| crystal | symmetry | method | remark | TaCuAl₂–TaPtAl₂ mixing energy (I4/mmm endmembers as reference) [meV per atom] |
|---|---|---|---|---|
| Ta2CuPtAl4 | Cmmm | WC | doubtful: it includes the strain energy of another functional's geometry | 30.30 |